Computed values

Crystal & Symmetry & System & Theory & Remark & HSE06 depth of the Cl donor level below the CBM [eV] & HSE06 energy separation between the deepest defect level and the nearest band edge [eV] \\
\hline
ordered Mg$_{0.5}$Cd$_{0.5}$S & Pna2$_{1}$ & substitutional Cl on the S site & a hydrogen-like model (on r²SCAN's band mass) & a hydrogen-like estimate & 0.06 & 0.06 \\